compound & case & theory & remark & initial-state O 1s binding-energy shift (relative to its element's mean in the defect-free film) [eV] & initial-state O 1s binding-energy shift (relative to the same atom without the defect) [eV] \\
\hline
low-density amorphous structure of InGaZnO₄ at 4.75 grams per cubic centimetre & O atom (bonded to 3 In and 1 Zn; 3.46 Å from the defect) at an O vacancy (charge 0; the missing O was bonded to 1 In, 1 Ga and 1 Zn; nearest metals In at 1.7 Å, Ga at 1.7 Å, Zn at 2.4 Å, Ga at 3.0 Å and Zn at 3.7 Å) & DFT-r2SCAN & not checked against measurements; a learned potential made the glass; with the core hole its sign may differ & -0.16 & -0.15 \\